Simulation summary

1. hcp Ni (space group P63/mmc), Zn substituting for Ni, 1 in 36: PET-OMat-S (machine-learned potential) substitution energy -0.44 eV
2. nickel aluminum oxide (space group I4$_1$/amd): HSE03 largest atomic spin magnetic moment 1.748 μB
3. PdCu$_4$ (space group P4$_2$/m): DFT (PBEsol) density of states N(E) averaged over approximately E$_F$ ± 0.4 eV 0.318 states/eV per atom
4. BiSb$_2$GaTe$_6$ (space group P1), neutral Sb vacancy (VSb) (site 1 of 2), pure-element reservoirs, 30-atom supercell: r²SCAN+D3(BJ) formation enthalpy 1.22 eV